Simulation summary

At the DFT-LDA level, intermetallic Sc$_2$Pd$_3$Sn$_2$(11$\bar{2}$0) in R3m (film 9.1 angstroms in thickness) shows a calculated bandgap energy of 0.0 eV.
At the HSE level, a niobium-for-cobalt substitution in intermetallic Mn$_2$CoAl in F$\bar{4}$3m (1/8 substitution) (remark: doubtful: the moment doesn't fit the electron count, so bands are partly filled on this k-mesh) shows a calculated energy gap between occupied and unoccupied states of 0.000 eV, a total spin moment per cell of 61.75 μ_B and a largest single-site spin moment (m$_{max}$) of 3.774 μ_B.
According to r2SCAN+D3(BJ), a neutral Sb-on-Ti antisite (13-fold site) in Ti6VSb2 in P-62m (27-atom cell) has an electronic DOS in a window of about ±0.4 eV centered on the Fermi energy of 0.927 states/eV per atom.
At the optB88-vdW level, intermetallic SrMg$_4$Ga$_2$(1 0 0) in Cmmm (film 11.3 angstroms in thickness) shows a work function φ of 3.9 eV.
According to PET-OMat-S (machine-learned potential), Sr4Ag6AlGaSn8 in I-42m (remark: doubtful: the cell and its end members may not have kept one structure) has an enthalpy of mixing ΔH$_{mix}$ from the P$\bar{4}$m2 end members Sr$_2$Ag$_3$AlSn$_4$ and Sr$_2$Ag$_3$GaSn$_4$ of 0.307 meV/atom.
At the DFT-LDA level, intermetallic Sr$_2$Au$_3$Zn$_4$Sn in P$\bar{4}$m2 shows an electronic DOS in a window of about ±0.4 eV centered on the Fermi energy of 0.436 states/eV per atom.
According to HSE, the (110) surface of CaY2Se4 in Imma (5.8 Å film) has an average distance from each atom to its closest neighbor of 2.788 Å, a slab thickness between the outermost nuclei of 4.200 Å and a min. internuclear distance of 2.754 Å.
According to PBEsol+DMFT, a vanadium-for-niobium substitution in Heusler NbCo$_2$Al (1/8 substitution) has a max. long-lived d moment (PM state) of 0.597 μ_B and a largest unscreened (instantaneous) d-shell local moment of 1.847 μ_B.
According to r2SCAN+D4, the sodium thallium arsenide Na$_2$TlAs in P2$_1$/m has an enthalpy of formation of -0.4 eV atom⁻¹.
According to DFT-LDA, a (110) surface slab of intermetallic HfPdCu (thickness ~7 Å, Mn replacing the outermost Cu atoms) has an electronic DOS in a window of about ±0.2 eV centered on the Fermi energy of 0.949 states/eV per atom, a spin polarization P close to the Fermi level of -37.10 % and a largest single-site spin moment (m$_{max}$) of 3.275 μ_B.
According to GGA-PBEsol, intermetallic Mg$_6$Pd$_2$Cu(11$\bar{2}$0) in P$\bar{3}$m1 (film 4.6 angstroms in thickness) has a surface energy γ of 0.8 J/m2.
At the GGA-PBEsol level, intermetallic MgAg$_2$Cu in I4/mmm shows an enthalpy of formation of -0.1 eV atom⁻¹.
At the PET-MAD-S 1.6 (machine-learned potential) level, a germanium-for-gallium substitution in intermetallic Zr$_2$InGa$_2$ in P4/mbm (1/12 substitution) shows a ΔE$_{sub}$ of 0.0 eV.
According to optPBE-vdW, the (0 1 0) surface plane of magnesium tantalum nitride Mg$_2$TaN$_3$ in C2/m (film 9.2 angstroms in thickness) has a surface energy γ of 3.1 J/m2.
At the r²SCAN level, an oxygen-for-nitrogen substitution in InAl$_2$NAs$_2$ in Cm (1/6 substitution) shows a lattice parameter a of 12.69 Å, a unit-cell edge length b of 3.855 Å, a c of 5.268 Å and a per-atom volume change ΔV/V$_0$ of 1.992 %.
At the GGA-PBEsol level, Sn5Si2Ge7 in R3m shows an electronic DOS in a window of about ±0.4 eV centered on the Fermi energy of 0.130 states/eV per atom.
According to MS0, CoAl11 in P-3m1 has an electronic DOS in a window of about ±0.4 eV centered on the Fermi energy of 0.428 states/eV per atom, a spin polarization P close to the Fermi level of -11.15 % and a largest single-site spin moment (m$_{max}$) of 1.064 μ_B.
At the BEEF-vdW level, Sb substituting for Se (site 2 of 4) in AgBSe2 in P1 (1 in 16) (remark: doubtful: it includes the strain energy of another functional's geometry) shows a ΔE$_{sub}$ of 2.3 eV.
At the MS-B86bl level, a (110) surface slab of intermetallic Ca$_2$YZn$_3$ (thickness ~8 Å, Ba replacing the outermost Ca atoms) (remark: doubtful) shows an electronic DOS in a window of about ±0.2 eV centered on the Fermi energy of 0.780 states/eV per atom.
At the HSE level, the (1 1 0) surface plane of iron nitride FeN$_4$ in P$\bar{1}$ (film 5.3 angstroms in thickness) shows a magnetization M of 0.5 μ_B/atom.
At the DFT-LDA level, a two-dimensional structure of VOBr$_2$ in Immm (1L) (remark: doubtful) shows a work function φ of 5.8 eV.
According to HSE, the (11$\bar{2}$0) surface plane of calcium magnesium telluride Ca$_4$MgTe$_5$ in R$\bar{3}$m (film 6.6 angstroms in thickness) has an average distance from each atom to its closest neighbor of 3.049 Å, a slab thickness between the outermost nuclei of 4.661 Å and a min. internuclear distance of 2.848 Å.
At the r2SCAN+D3(BJ) level, a neutral tungsten vacancy defect (site 3 of 3) in W$_3$VS$_7$Se in P3m1 (36-atom simulation cell) shows an average outward displacement of the defect's nearest neighbors of -0.012 Å and a max. displacement of host atoms of 0.138 Å.
At the HSE level, a gallium-for-tin substitution in lanthanum iridium tin antimonide LaIr$_2$SnSb in Cmme (1/6 substitution) shows an electronic DOS in a window of about ±0.4 eV centered on the Fermi energy of 0.407 states/eV per atom.